Calculated properties

Crystal & Space group & Method & Reflectance (450 nm) [%] & Reflectance (550 nm) [%] & Reflectance (633 nm) [%] & Reflectance (650 nm) [%] \\
\hline
Au₃Ca & Pmmn & r²SCAN & 51 & 71 & 70 & 69 \\